First-principles data

r2SCAN run on Ni-Au compound Ni2Au [P-3m1, No. 164], in the Rh2Au lattice (remark: doubtful) finished: net magnetization = 0.50 Bohr magnetons per atom
PBEsol run on CrRuP [Pnma], at 2.5 GPa finished: net magnetization = 0.00 Bohr magnetons per atom
LDA run on Pt4CoNi5 [P4/mmm] finished: net magnetization = 0.56 Bohr magnetons per atom
LDA run on Co-Ni compound Co7Ni2 [P-31m, No. 162] finished: net magnetization = 1.36 Bohr magnetons per atom
r2SCAN run on Ta-Co-W compound Ta4CoW5 [P4/mmm, No. 123] finished: net magnetization = 0.20 Bohr magnetons per atom
PBEsol run on potassium iron fluoride KFeF6 [R-3, No. 148], in the KOsF6 lattice finished: net magnetization = 0.38 Bohr magnetons per atom
r2SCAN run on Cu3SeF8 [C222], on the lattice of Cu3TeF8 finished: net magnetization = 0.08 Bohr magnetons per atom
HSEsol run on Ta-Co-Ag compound Ta4Co7Ag [R-3m, No. 166], -3% [1-100] uniaxial strain finished: net magnetization = 1.30 Bohr magnetons per atom
optB86b-vdW run on Mn-Au compound Mn5Au [Cmmm, No. 65] finished: net magnetization = 0.00 Bohr magnetons per atom
SOGGA run on L12 GaFe3, parallel spin configuration finished: net magnetization = 1.71 Bohr magnetons per atom
PBEsol run on Pt-Ni compound Pt2Ni3 [Immm, No. 71] (remark: doubtful) finished: net magnetization = 0.53 Bohr magnetons per atom
MS-PBEl run on beta-FeBiO3 [Pnma, No. 62] (remark: not the ground state) finished: net magnetization = 1.00 Bohr magnetons per atom; vs observed: FeBiO3 (perovskite): saturation moment per atom 0.01 μB (in a saturating field, 5 K, weak ferromagnetism of canted antiferromagnet, epitaxial film, SQUID magnetometry)
SCAN run on RuCaBaBO6 [F-43m, No. 216] (remark: not the ground state) finished: net magnetization = 0.30 Bohr magnetons per atom
mBEEF run on Cr-W-Co compound CrWCo10 [Cm, No. 8] (remark: doubtful) finished: net magnetization = 1.04 Bohr magnetons per atom
PBEsol run on vanadium tin platinum selenide VSn2PtSe8 [P3m1, No. 156], -0.8% [0001] uniaxial strain finished: net magnetization = 0.11 Bohr magnetons per atom
r2SCAN run on TiCo [Pm-3m], -3.6% uniaxial strain along [111], other dimensions held (remark: doubtful) finished: net magnetization = 0.45 Bohr magnetons per atom
PBEsol+SOC run on Nb-Cu compound NbCu3 [Pm-3m, No. 221] (remark: doubtful) finished: net magnetization = 0.24 Bohr magnetons per atom
r2SCAN run on magnesium manganese molybdenum oxide MgMnMo2O8 [P2, No. 3], -0.5% (010) biaxial strain finished: net magnetization = 0.42 Bohr magnetons per atom
HSE06 run on Pu-Mg compound PuMg2 [Fd-3m, No. 227] finished: net magnetization = 2.15 Bohr magnetons per atom
HSE06 run on CuHfF6 [R-3] finished: net magnetization = 0.12 Bohr magnetons per atom
PBEsol run on hafnium molybdenum tungsten oxide HfMoW2O10 [Cm, No. 8] finished: net magnetization = 0.09 Bohr magnetons per atom
BLYP run on Mg-Fe-Sn compound MgFeSn [P4/nmm, No. 129], up-down-up-down spin configuration finished: net magnetization = 0.00 Bohr magnetons per atom
SOGGA run on U2NBiS2 [P-4m2, No. 115] finished: net magnetization = 0.79 Bohr magnetons per atom
r2SCAN-L run on Mn-Fe-Ir compound Mn4FeIr3 [I4/mmm, No. 139] finished: net magnetization = 1.87 Bohr magnetons per atom
revTPSS run on ZrVS2Se2 [P-3m1, No. 164], P = 1 GPa finished: net magnetization = 0.17 Bohr magnetons per atom
PBEsol+SOC run on VTiS3Se [Pm, No. 6] finished: net magnetization = 0.16 Bohr magnetons per atom
r2SCAN+rVV10 run on TiBr2Cl [Ama2, No. 40] finished: net magnetization = 0.00 Bohr magnetons per atom
LDA run on Hf4Fe3Co [Pmmm] finished: net magnetization = 0.00 Bohr magnetons per atom
r2SCAN run on SnEu2SeTe2 [Immm, No. 71] finished: net magnetization = 2.32 Bohr magnetons per atom
GAM run on Fe-Co-Ga compound Fe5CoGa2 [Pbam, No. 55] finished: net magnetization = 1.77 Bohr magnetons per atom
HSE06 run on Fe-Co-Pd-Ni compound Fe5CoPd2Ni2 [P4/mmm, No. 123], +2% (001) biaxial strain (remark: doubtful: it relaxed to a cell whose proportions differ from the given one's by over 8%) finished: net magnetization = 2.15 Bohr magnetons per atom
PBEsol run on Fe-Ni-Au compound FeNi2Au [R-3m, No. 166] finished: net magnetization = 0.99 Bohr magnetons per atom